DFT results

1. ordered Hf$_{0.5}$Zr$_{0.5}$Mo$_2$N$_3$ (space group #146), -0.8% biaxial strain in the (0001) plane: PBE ε$_⊥$ (normal to the (0001) plane) 0.390 %
2. VWGe$_2$Si$_2$ (space group #38): PET-OMat-S (machine-learned potential) ΔE$_f$ -0.17 eV atom⁻¹